Simulation summary

adsorbate-free amorphous Al₂O₃, one impact of a neutral 15 eV Ar atom, normal incidence, aimed at a point 0.1 Å from the middle of the widest gap between the top atoms, trajectory passing 0.60 Å from O 1.6 Å below the top and 1.78 Å from Al 1.7 Å below the top, slab at 0 K by r2SCAN molecular dynamics (remark: not checked against measurements; one trajectory, not a mean; a learned potential made the glass) → number of the slab's bonds left broken (between the atoms that remain, after relaxing) 0.00, number of new bonds in the slab (between the atoms that remain, after relaxing) 1
initially bare TiN(100), after 5.6 exchanges per nm² of N for O, one impact of a neutral 25 eV Ar atom, incident along the normal, aimed at a point 0.1 Å from the highest Ti atom, on a line that passes 0.10 Å from Ti 0.2 Å below the top and 1.94 Å from N at the top, slab at 0 K by r2SCAN molecular dynamics (remark: not checked against measurements; one trajectory, not a mean) → number of the slab's bonds left broken 0.00
bare Cu(111), one impact of a neutral 25 eV F atom, incident along the normal, on a line that passes 0.71 Å from Cu at the top and 1.90 Å from Cu at the top, slab at 0 K by RPBE molecular dynamics (remark: not checked against measurements; one trajectory, not a mean) → number of the slab's bonds left broken 0.00
free monolayer of h-BN, one impact of a neutral 25 eV Ar atom, incident along the normal, aimed at a point 0.1 Å from the middle of the widest gap between the top atoms, on a line that passes 1.35 Å from N at the top and 1.38 Å from B at the top, slab at 0 K by r2SCAN molecular dynamics (remark: not checked against measurements; one trajectory, not a mean) → number of the slab's bonds left broken 0.00